[rVV10] C6GePbSi6Sn2 (Pm): lattice constant a = 5.395 Å, lattice constant b = 3.258 Å, lattice constant c = 14.67 Å, density = 4.881 g/cm³, mean distance to the nearest neighbour = 2.028 Å, β of the conventional cell = 90.69 °
[DFT (PBE)] silica (SiO2) (C2), gallium substituting for silicon (site 1 of 3), 1/8 substitution: lattice constant a = 7.741 Å, lattice constant b = 12.10 Å, lattice constant c = 4.971 Å, mean distance from the doped site to its 4 nearest neighbours = 1.844 Å, change in volume per atom = 2.290 %